Q: What does PBEsol give for hexagonal TaWMo2Co12 (P-6m2, #187) ((0001) biaxial strain, ε = -2%)?
A: The net spin moment is 0.14 Bohr magnetons per atom.